Calculated properties

- HgAs2 (space group I4122): PET-OMat-S (machine-learned potential) average volume per atom 27.7 Å^3/atom
- Zn$_{3}$S$_{2}$Te (space group #44): DFT (PBEsol) average volume per atom 21.8 Å^3/atom
- W$_{4}$Pt$_{4}$AgAu$_{3}$ (space group #107): r2SCAN meta-GGA average volume per atom 16.2 Å^3/atom
- Mn$_{6}$Co$_{5}$Ge (space group #65): DFT (PBEsol) average volume per atom 11.5 Å^3/atom